harmonic transition-state theory on RPBE//rev-vdW-DF2 gives the transfer of one iodine atom from CH3CH2I* to the surface, leaving C2H5*, on Rh(111) initially covered with 1.9 EtCp groups/nm² (surface cell area 1.57 nm²) a log10 of the forward rate constant in s⁻¹ (200 °C) of 9.7, a log10 of the forward rate constant in s⁻¹ (300 °C) of 10.4, a log10 of the forward rate constant in s⁻¹ (400 °C) of 10.8 and a log10 of the backward rate constant in s⁻¹ (300 °C, per site at unit coverages) of -0.1. harmonic transition-state theory on r2SCAN+rVV10//rev-vdW-DF2 gives the reaction Mo(cyclo[CCHCHCHCH])(CH2CHCH2)(CO)2* → Mo(CH2CHCH2)(CO)2* + cyclo[CCHCHCHCH]* on Mo(110) (remark: the same calculation in rev-vdW-DF2 missed its lab check on barriers; an adsorbate's ring lies on the surface, and has nearly left its metal) a log10 of the forward rate constant in s⁻¹ (200 °C) of 8.2, a log10 of the forward rate constant in s⁻¹ (300 °C) of 9.0 and a log10 of the forward rate constant in s⁻¹ (400 °C) of 9.6. harmonic transition-state theory on rev-vdW-DF2 gives the reaction CHCHCCH(O)CH2CH2CC* → CCHCCH(O)CH2CH2CC* + H* on Ir(100) (remark: this method missed its lab check on barriers) a log10 of the forward rate constant in s⁻¹ (200 °C) of 3.4, a log10 of the forward rate constant in s⁻¹ (300 °C) of 5.1, a log10 of the forward rate constant in s⁻¹ (400 °C) of 6.4 and a log10 of the backward rate constant in s⁻¹ (300 °C, per site at unit coverages) of 6.6. harmonic transition-state theory on optB88-vdW//rev-vdW-DF2 predicts that the reaction Ru(cymene)(tmm)* → Ru(cymene)* + tmm* on Ru(0001) precovered with 7.5 O per nm² (1.59 nm² cell, cymene: p-cymene, tmm: trimethylenemethane) (remark: the same calculation in rev-vdW-DF2 missed its lab check on clean surfaces' barriers; only an estimate, as no saddle converged; may be too fast, as any rise to the separated fragments isn't counted) has a log10 of the forward rate constant in s⁻¹ (200 °C) of 10.8, a log10 of the forward rate constant in s⁻¹ (300 °C) of 11.1 and a log10 of the forward rate constant in s⁻¹ (400 °C) of 11.4. harmonic transition-state theory on rev-vdW-DF2 predicts that COOH* → CO* + OH* on Al-terminated NiAl(100) (remark: this method missed its lab check on barriers) has a log10 of the forward rate constant in s⁻¹ (200 °C) of 6.9, a log10 of the forward rate constant in s⁻¹ (300 °C) of 8.0, a log10 of the forward rate constant in s⁻¹ (400 °C) of 8.8 and a log10 of the backward rate constant in s⁻¹ (300 °C, per site at unit coverages) of -3.9. harmonic transition-state theory on optB88-vdW//rev-vdW-DF2 predicts that breakdown of RuCl2(CO) already adsorbed on Al/Ru-terminated RuAl(110) into RuCl2* and CO* (remark: the same calculation in rev-vdW-DF2 missed its lab check on barriers; the saddle has no imaginary mode on a rigid slab; the saddle is mainly another motion than the bond's breaking) has a log10 of the forward rate constant in s⁻¹ (200 °C) of 9.2, a log10 of the forward rate constant in s⁻¹ (300 °C) of 9.8, a log10 of the forward rate constant in s⁻¹ (400 °C) of 10.3 and a log10 of the backward rate constant in s⁻¹ (300 °C, per site at unit coverages) of 6.6. harmonic transition-state theory on r2SCAN+rVV10//rev-vdW-DF2 predicts that the reaction AlH(N(CH3)2)2* → AlH(N(CH3)2)* + N(CH3)2* on Al-terminated Ni2Al3(10-11) (remark: the same calculation in rev-vdW-DF2 missed its lab check on barriers) has a log10 of the forward rate constant in s⁻¹ (200 °C) of 6.1, a log10 of the forward rate constant in s⁻¹ (300 °C) of 7.4, a log10 of the forward rate constant in s⁻¹ (400 °C) of 8.3, a log10 of the backward rate constant in s⁻¹ (300 °C, per site at unit coverages) of 7.6 and a log10 of the reaction probability per collision from the gas (300 °C) of 0.0.